r2SCAN+rVV10 predicts that the Y-Ga-Sn compound Y<sub>2</sub>GaSn in P2<sub>1</sub>/m, No. 11 has a volumetric mass density of 5.97 g cm⁻³, an energy relative to competing phases of 6 meV atom⁻¹, a cohesive energy (E<sub>coh</sub>) of 4.64 eV atom⁻¹ and a total density of states (TDOS) at E<sub>F</sub> of 0.61 per eV per atom. r²SCAN predicts that the 1T-titanium diselenide (0001) surface has a hydrogen adsorption energy calculated with the r²SCAN functional of 0.79 eV. r²SCAN gives interstitial Si in YZr3N4 in Pm-3m (remark: with one N atom pushed out of its site) an E<sub>bind</sub> (single Si interstitial) of -5.24 eV and a lattice volume expansion due to a single silicon interstitial of 25.5 Å^3. HSE06 with spin-orbit coupling where it matters, averaged at 300 K, over all directions predicts that AgCdAlTe<sub>3</sub> (silver cadmium aluminum telluride) in C222<sub>1</sub>, No. 20 (carriers: holes) has a direction-averaged hole mass from HSE06 of 0.59 m_0. r2SCAN+rVV10 predicts that the LiC<sub>5</sub>O<sub>4</sub>NH<sub>8</sub> (001) surface in P1, No. 1 (remark: from the mean of two unlike faces) has an electron affinity χ from a semilocal functional of 0.64 eV and a semilocal ionization energy of 6.14 eV. r2SCAN+rVV10 predicts that PbAc<sub>2</sub>I<sub>2</sub> (lead actinium iodide) in R-3m, No. 166 has a net magnetic moment μ of 0.00 μB/atom. r²SCAN predicts that Li<sub>8</sub>CrO<sub>6</sub> (lithium chromium oxide) in P6<sub>3</sub>cm, No. 185 has a volumetric mass density of 2.43 g cm⁻³, an energy relative to competing phases of 6 meV atom⁻¹ and a cohesive energy (E<sub>coh</sub>) of 4.31 eV atom⁻¹. the study of adsorption in HSE06+D4 (starting from r2SCAN+rVV10's structures) gives the Ag<sub>2</sub>HgGeTeSe<sub>3</sub> (010) surface in Cm, No. 8 a HSE06+D4 adsorption energy of oxygen of 1.42 eV, a HSE06+D4 adsorption energy of sulfur of 0.44 eV and a HSE06-D4 adsorption energy of O relative to that of S of 0.986 eV. r2SCAN+rVV10 gives the Na-Li-Bi compound NaLi<sub>2</sub>Bi in Fm-3m, No. 225 a volumetric mass density of 4.91 g cm⁻³, an energy relative to competing phases of -17 meV atom⁻¹ and a cohesive energy (E<sub>coh</sub>) of 2.33 eV atom⁻¹. r²SCAN predicts that NiRh3Zn4 in P4/mmm has a volumetric mass density of 10.12 g cm⁻³, an energy relative to competing phases of 4 meV atom⁻¹, a cohesive energy (E<sub>coh</sub>) of 3.73 eV atom⁻¹ and a total density of states (TDOS) at E<sub>F</sub> of 0.42 per eV per atom. r2SCAN+U+rVV10 predicts that the (111) face of ZrMoO<sub>4</sub> (zirconium molybdenum oxide) in I4<sub>1</sub>/amd, No. 141 has a surface energy per unit area of 1.56 J m⁻². r2SCAN+rVV10 gives Ge2TeS in P21/m a shear elastic modulus of 22 GPa and a modulus of elasticity of 53 GPa.